zincblende GaAs (space group F$\bar{4}$3m), O–B defect pair (O$_{\mathrm{As}}$–B$_{\mathrm{Ga}}$), q = -1
functional: r²SCAN
Bader charge of one Ga atom 2.4 Å from the defect center: 0.92 e
⟨q$_{Bader}$⟩ over 2 As atoms at 2.9 Å from the defect centre: -0.56 e
⟨q$_{Bader}$⟩ over 2 Ga atoms at 3.0 Å from the defect centre: 0.51 e
Bader charge of one As atom 3.4 Å from the defect center: -0.61 e
⟨q$_{Bader}$⟩ over 2 As atoms at 3.7 Å from the defect centre: -0.67 e
⟨q$_{Bader}$⟩ over 2 Ga atoms at 3.8 Å from the defect centre: 0.65 e

beta-Ga$_{2}$O$_{3}$, C substituting for O (C$_{\mathrm{O}}$), net charge +4, at the O lattice position having 3 Ga atoms 1.84 to 1.94 Å away
functional: r²SCAN
Bader charge of one Ga atom 1.3 Å from the defect center: 1.14 e
⟨q$_{Bader}$⟩ over 2 O atoms at 1.6 Å from the defect centre: -1.28 e
Bader charge of one Ga atom 1.9 Å from the defect center: 1.53 e
Bader charge of one O atom 2.5 Å from the defect center: -1.28 e
Bader charge of one O atom 2.8 Å from the defect center: -1.27 e
⟨q$_{Bader}$⟩ over 2 O atoms at 3.1 Å from the defect centre: -1.30 e

InGaZnO$_{4}$ (space group P2/m), O–Ga defect pair (O$_{\mathrm{i}}$–Ga$_{\mathrm{Zn}}$), row-ordered Ga/Zn, charge state -1, at the O site coordinated by 2 Ga (1.89–1.90 Å) and 2 Zn (1.99–2.34 Å)
functional: r²SCAN
Bader charge of one Ga atom 2.6 Å from the defect center: 1.87 e
⟨q$_{Bader}$⟩ over 2 O atoms at 2.8 Å from the defect centre: -1.31 e
Bader charge of one O atom 3.0 Å from the defect center: -1.31 e
Bader charge of one Zn atom 3.2 Å from the defect center: 1.37 e
Bader charge of one O atom 3.2 Å from the defect center: -1.30 e
⟨q$_{Bader}$⟩ over 2 O atoms at 3.6 Å from the defect centre: -1.31 e

wurtzite GaN (space group P6$_{3}$mc), P–O defect pair (P$_{\mathrm{N}}$–O$_{\mathrm{N}}$), q = +1
functional: r²SCAN
Bader charge of one Ga atom 1.4 Å from the defect center: 1.47 e
Bader charge of one Ga atom 2.4 Å from the defect center: 1.45 e
⟨q$_{Bader}$⟩ over 2 Ga atoms at 2.5 Å from the defect centre: 1.65 e
⟨q$_{Bader}$⟩ over 2 Ga atoms at 3.4 Å from the defect centre: 1.44 e
Bader charge of one Ga atom 3.5 Å from the defect center: 1.65 e
⟨q$_{Bader}$⟩ over 2 N atoms at 3.5 Å from the defect centre: -1.61 e